First-principles data

Q: What does rev-vdW-DF2 give for L12 TaCo$_3$ (Pm$\bar{3}$m)?
A: The electronic density of states near the Fermi level (within about 0.2 eV) is 0.960 states/eV per atom and the average v$_F$ is 2.591 10⁵ m/s.

Q: What does PBEsol give for La2YMg (Pmmm)?
A: The electronic density of states near the Fermi level (within about 0.2 eV) is 1.221 states/eV per atom, the average v$_F$ is 2.491 10⁵ m/s, the G$_{VRH}$ is 18.08 GPa, the Hill Young's modulus E$_H$ is 45.92 GPa, the directionally averaged bare plasma frequency is 3.228 eV and the bulk resistivity × MFP, directional mean is 17.90 10⁻¹⁶ Ω m².

Task: estimate the HSE06 result for MgLi2SbS4 (I-42m).
Answer: electronic density of states near the Fermi level (within about 0.2 eV) 0.376 states/eV per atom

Task: estimate the BEEF-vdW result for BaPdZn$_2$Ge (Imm2) (at 2 gigapascals).
Answer: electronic density of states near the Fermi level (within about 0.2 eV) 0.387 states/eV per atom

Q: What does LDA give for C15 TiCr$_2$?
A: The electronic density of states near the Fermi level (within about 0.2 eV) is 0.548 states/eV per atom.

Q: What does HSE06 give for hcp ruthenium metal ([11$\bar{2}$0] axis strained uniaxially by -3%)?
A: The electronic density of states near the Fermi level (within about 0.2 eV) is 0.623 states/eV per atom, the average v$_F$ is 8.288 10⁵ m/s and the uniaxial tensile stress (negative in compression) is -20.68 GPa.

Q: What does AM05 give for alpha-titanium (under uniaxial strain of +1% in the [11$\bar{2}$0] direction, other dimensions fixed)?
A: The electronic density of states near the Fermi level (within about 0.2 eV) is 1.150 states/eV per atom, the average v$_F$ is 2.654 10⁵ m/s, the E$_{strain}$ is 0.534 meV atom⁻¹ and the uniaxial tensile stress (negative in compression) is 1.808 GPa.

Task: estimate the LDA result for Ag2Au (Immm).
Answer: electronic density of states near the Fermi level (within about 0.2 eV) 0.273 states/eV per atom and average v$_F$ 11.39 10⁵ m/s

Q: What does WC give for Sr$_2$AuAl (R3m)?
A: The electronic density of states near the Fermi level (within about 0.2 eV) is 0.874 states/eV per atom and the average v$_F$ is 3.536 10⁵ m/s.

Task: estimate the PBEsol+SOC result for Gd$_2$AsN (P4/mmm).
Answer: electronic density of states near the Fermi level (within about 0.2 eV) 0.083 states/eV per atom, maximum site-projected spin moment 6.761 μ_B and maximum on-site orbital magnetic moment (absolute value) 0.023 μ_B

Q: What does r2SCAN-L give for VCuAl$_2$ (P4/mmm)?
A: The electronic density of states near the Fermi level (within about 0.2 eV) is 0.383 states/eV per atom and the average v$_F$ is 3.908 10⁵ m/s.

Task: estimate the mBEEF result for HfSiC$_2$ (Pmn2$_1$).
Answer: electronic density of states near the Fermi level (within about 0.2 eV) 0.141 states/eV per atom

Task: estimate the r2SCAN result for SnGe$_2$C (R3m) (ε$_{biax}$ = +1% in the (0001) plane).
Answer: electronic density of states near the Fermi level (within about 0.2 eV) 0.045 states/eV per atom, E$_{strain}$ 2.673 meV atom⁻¹ and half-trace of the in-plane stress tensor (compression negative) 2.155 GPa

Q: What does vdW-DF-cx give for IrAl5 (Pmmm)?
A: The electronic density of states near the Fermi level (within about 0.2 eV) is 0.372 states/eV per atom.

Task: estimate the PBEsol result for Ti5Pt3 (P-4m2).
Answer: electronic density of states near the Fermi level (within about 0.2 eV) 0.764 states/eV per atom, G$_{VRH}$ 86.37 GPa, Hill Young's modulus E$_H$ 225.6 GPa, C11 329.1 GPa, C12 122.0 GPa and C13 116.3 GPa

Q: What does MGGAC give for TaRhCo (P6$_3$/mmc) (ε$_{biax}$ = +3% in the (0001) plane)?
A: The electronic density of states near the Fermi level (within about 0.2 eV) is 1.001 states/eV per atom.

Task: estimate the r2SCAN+rVV10 result for Pb$_2$Fe$_2$OS$_2$F$_2$ (I4/mmm) (ε$_{biax}$ = -3% in the (001) plane) (remark: doubtful: the run may have ended in a false, metastable or unconverged electronic or spin state).
Answer: electronic density of states near the Fermi level (within about 0.2 eV) 0.221 states/eV per atom and spin polarization near the Fermi level -96.32 %

Q: What does r2SCAN give for CuF (cuprous fluoride) (I4/mmm)?
A: The electronic density of states near the Fermi level (within about 0.2 eV) is 0.464 states/eV per atom, the average v$_F$ is 1.947 10⁵ m/s, the spin polarization near the Fermi level is -55.74 % and the maximum site-projected spin moment is 0.068 μ_B.

Q: What does optB88-vdW give for 3R-NbS2 (R3m) (+1% biaxial strain in the (0001) plane, other dimensions held)?
A: The electronic density of states near the Fermi level (within about 0.2 eV) is 1.022 states/eV per atom, the average v$_F$ is 2.026 10⁵ m/s, the E$_{strain}$ is 3.263 meV atom⁻¹ and the half-trace of the in-plane stress tensor (compression negative) is 2.289 GPa.

Q: What does MS-B86bl give for PtNi$_5$ (P$\bar{6}$m2) (ε$_{biax}$ = +1.5% in the (0001) plane)?
A: The electronic density of states near the Fermi level (within about 0.2 eV) is 1.069 states/eV per atom, the spin polarization near the Fermi level is -68.76 %, the maximum site-projected spin moment is 0.925 μ_B and the half-trace of the in-plane stress tensor (compression negative) is 5.161 GPa.

Task: estimate the PBEsol result for TiCuPt (P6$_3$/mmc) (in the TiIrPt lattice).
Answer: electronic density of states near the Fermi level (within about 0.2 eV) 0.783 states/eV per atom, directionally averaged bare plasma frequency 4.892 eV, in-plane Drude plasma frequency 4.015 eV, Drude plasma energy ħω_p along the c axis 6.289 eV, bulk resistivity × MFP, directional mean 8.954 10⁻¹⁶ Ω m² and basal-plane resistivity scaling figure of merit (ρ$_{0λ}$) 12.63 10⁻¹⁶ Ω m²

Task: estimate the PBEsol result for YRhZn (Cmcm).
Answer: electronic density of states near the Fermi level (within about 0.2 eV) 0.512 states/eV per atom, G$_{VRH}$ 43.86 GPa, Hill Young's modulus E$_H$ 116.6 GPa, directionally averaged bare plasma frequency 4.026 eV, bulk resistivity × MFP, directional mean 15.63 10⁻¹⁶ Ω m² and Poisson's ratio (Hill) 0.329

Q: What does PBEsol give for Ta$_2$CO (P$\bar{3}$m1)?
A: The electronic density of states near the Fermi level (within about 0.2 eV) is 0.364 states/eV per atom, the G$_{VRH}$ is 155.6 GPa, the Hill Young's modulus E$_H$ is 394.9 GPa, the C11 is 483.7 GPa, the C12 is 212.1 GPa and the C13 is 149.0 GPa.

Task: estimate the HSE06 result for CoSi (cobalt monosilicide) (Pnma) ([010] axis strained uniaxially by +0.5%).
Answer: electronic density of states near the Fermi level (within about 0.2 eV) 0.173 states/eV per atom